Simulation summary

According to G0W0@r2SCAN, Hf4CN3 [P3m1] (start: r²SCAN) has a hot-electron lifetime at 2 eV (G0W0) of 10.3 fs, an electron IMFP at 2 eV (G0W0) of 5.2 nm, a hot-hole lifetime at 2 eV (G0W0) of 10.9 fs, a hot-hole inelastic mean free path λh at 2 eV from one-shot GW of 4.2 nm and an electron IMFP at 5 eV (G0W0) of 1.2 nm.

At the G0W0@r2SCAN level, the Ag-Cd compound AgCd3 [Fm-3m] shows a hot-electron lifetime at 2 eV (G0W0) of 17.8 fs, an electron IMFP at 2 eV (G0W0) of 28.7 nm, an electron IMFP at 5 eV (G0W0) of 5.7 nm, a hot-hole lifetime at 2 eV (G0W0) of 15.6 fs and a hot-hole inelastic mean free path λh at 2 eV from one-shot GW of 21.8 nm.

According to G0W0@r2SCAN, Sn2SbSe [R-3m] has a hot-electron lifetime at 2 eV (G0W0) of 13.4 fs, an electron IMFP at 2 eV (G0W0) of 13.6 nm, an electron IMFP at 5 eV (G0W0) of 2.4 nm, a hot-hole lifetime at 2 eV (G0W0) of 5.8 fs and a hot-hole inelastic mean free path λh at 2 eV from one-shot GW of 4.5 nm.

According to G0W0@r2SCAN, the Sc-Zr compound ScZr [P-6m2] has a hot-electron lifetime at 2 eV (G0W0) of 3.8 fs, an electron IMFP at 2 eV (G0W0) of 0.9 nm, an electron IMFP at 5 eV (G0W0) of 0.3 nm, a hot-hole lifetime at 2 eV (G0W0) of 1.8 fs and a hot-hole inelastic mean free path λh at 2 eV from one-shot GW of 0.7 nm.